{"compound": "Be2PN3", "space_group": "Cmc2_1, no. 36", "method": "r²SCAN+rVV10", "net spin moment [μB per atom]": 0.0}
{"compound": "In14GaSn", "space_group": "P4/mmm, no. 123", "method": "r2SCAN", "net spin moment [μB per atom]": 0.0}
{"compound": "SbAs", "space_group": "R3m", "method": "r²SCAN+D4", "net spin moment [μB per atom]": 0.0}
{"compound": "Y2Ni3Sn5", "space_group": "Cmc2_1, no. 36", "method": "r2SCAN", "net spin moment [μB per atom]": 0.0}
{"compound": "LiTaTeO6", "space_group": "R3, no. 146", "method": "r2SCAN", "net spin moment [μB per atom]": 0.0}
{"compound": "CoAl3O6", "space_group": "R3, no. 146", "method": "r²SCAN+U+rVV10", "net spin moment [μB per atom]": 0.0}
{"compound": "Hf3Ni4Ge4", "space_group": "Immm", "method": "r2SCAN", "net spin moment [μB per atom]": 0.0}
{"compound": "Sc2MgO", "space_group": "P6_3/mmc, no. 194", "method": "r2SCAN", "net spin moment [μB per atom]": 0.0}
{"compound": "Nd2O2(CN2)", "space_group": "P-3m1, no. 164", "method": "r2SCAN", "remark": "4f moments left out", "net spin moment [μB per atom]": 0.0}
{"compound": "Ag4Au3Ga", "space_group": "I4/mmm, no. 139", "method": "r²SCAN+rVV10", "net spin moment [μB per atom]": 0.0}
{"compound": "Ba2Bi3", "space_group": "Immm, no. 71", "method": "PBEsol", "net spin moment [μB per atom]": 0.0}
{"compound": "BaCa6Mg6", "space_group": "R3m", "method": "r2SCAN", "net spin moment [μB per atom]": 0.0}